DFT results

Crystal  Space group  Theory  Remark  Result  measured
gray As  R-3m  r2SCAN meta-GGA  it relaxed far from the starting structure  modulus of elasticity in shear (isotropic) 13.2 GPa; elastic tensor component C11 114 GPa  C11 = 123.6 GPa (α-As)
bcc K  -  AM05  -  modulus of elasticity in shear (isotropic) 1.28 GPa; E_iso 3.41 GPa; polycrystalline Poisson's ratio ν 0.335; elastic tensor component C11 3.9 GPa; elastic tensor component C12 3.2 GPa; elastic tensor component C13 3.2 GPa  shear modulus = 1.3 GPa (bcc), Young's modulus = 3.4 GPa, Poisson's ratio = 0.35 (bcc), C11 = 3.7 GPa (300 K), C12 = 3.14 GPa (bcc, single crystal, 298 K)
bcc Na  -  revTPSS  -  modulus of elasticity in shear (isotropic) 2.84 GPa; E_iso 7.57 GPa; polycrystalline Poisson's ratio ν 0.333; elastic tensor component C11 8.5 GPa; elastic tensor component C12 7.0 GPa; elastic tensor component C13 7.0 GPa  shear modulus = 2.53 GPa (bcc, 298 K), Young's modulus = 6.79 GPa (bcc), Poisson's ratio = 0.342 (bcc), C11 = 7.39 GPa (bcc, single crystal), C12 = 6.22 GPa (bcc, single crystal)
alpha-Sn  -  MS2  -  modulus of elasticity in shear (isotropic) 23.9 GPa; E_iso 60.1 GPa; polycrystalline Poisson's ratio ν 0.259; elastic tensor component C11 63.3 GPa; elastic tensor component C12 30.5 GPa; elastic tensor component C13 30.5 GPa  C11 = 69 GPa (cubic, single crystal), C12 = 29.3 GPa (gray tin, 300 K); Sn (body-centred tetragonal, I41/amd): Young's modulus = 55 GPa; Sn (tetragonal, I41/amd): shear modulus = 18 GPa (298 K); Sn (β (white), I41/amd): Poisson's ratio = 0.332